Simulation summary

formula & symmetry & case & method & remark & result \\
\hline
Mg3ZnO4 & Pm-3m & +1.6% biaxial strain in the (001) plane, other dimensions held & DFT-PBE & - & energy relative to the unstrained cell 4.961 meV/atom; mean in-plane stress, positive in tension 5.229 GPa \\
BiCuSeO & P4/nmm & -3% biaxial strain in the (110) plane, other dimensions held & PET-OMat-S (machine-learned potential) & - & energy relative to the unstrained cell 18.02 meV/atom; mean in-plane stress, positive in tension -5.921 GPa \\
ordered Ga$_{0.75}$Al$_{0.25}$Sb & No. 8 & +1.2% biaxial strain in the (001) plane & DFT-PBEsol & - & energy relative to the unstrained cell 2.321 meV/atom; mean in-plane stress, positive in tension 1.121 GPa \\
trigonal Te & No. 152 & +2% biaxial strain in the (0001) plane & PET-MAD-S 1.6+D3(BJ) (machine-learned potential) & - & energy relative to the unstrained cell 1.894 meV/atom; mean in-plane stress, positive in tension 0.408 GPa \\
NbTaCN & No. 156 & -0.5% biaxial strain in the (0001) plane & PET-OMat-S (machine-learned potential) & - & energy relative to the unstrained cell 1.020 meV/atom; mean in-plane stress, positive in tension -3.018 GPa \\
ordered Ba$_{0.75}$Sr$_{0.25}$Te & No. 221 & +1% uniaxial strain along [110] & MACE-MPA-0 (machine-learned potential) & - & energy relative to the unstrained cell 0.533 meV/atom; uniaxial stress, positive in tension 0.399 GPa \\
ordered Zr$_{0.5}$Ti$_{0.5}$Si$_{2}$ & No. 22 & +2.4% biaxial strain in the (001) plane & DFT (LDA) & doubtful & energy relative to the unstrained cell 16.63 meV/atom \\
ordered NaTa$_{0.5}$Nb$_{0.5}$O$_{3}$ & No. 148 & -3% uniaxial strain along [0001] & PET-MAD-S 1.6 (machine-learned potential) & - & energy relative to the unstrained cell 6.866 meV/atom; uniaxial stress, positive in tension -6.169 GPa \\
ordered AlP$_{0.6}$As$_{0.4}$ & No. 119 & -1.5% biaxial strain in the (110) plane & DFT-PBEsol & - & energy relative to the unstrained cell 3.664 meV/atom; mean in-plane stress, positive in tension -1.860 GPa \\
ordered GaTe$_{0.5}$Se$_{0.5}$ & No. 186 & +1.5% biaxial strain in the (0001) plane & DFT (LDA) & - & energy relative to the unstrained cell 3.247 meV/atom; mean in-plane stress, positive in tension 1.354 GPa \\
BiTeI & - & sheet, +0.75% biaxial strain in its plane & PBEsol+D3 & - & energy relative to the unstrained cell 0.700 meV/atom; mean in-plane stress, positive in tension 0.290 N/m \\
Ge$_{2}$Bi$_{2}$Te$_{5}$ & No. 8 & -2.4% biaxial strain in the (001) plane, other dimensions held & DFT-PBEsol & - & energy relative to the unstrained cell 12.93 meV/atom; mean in-plane stress, positive in tension -2.950 GPa \\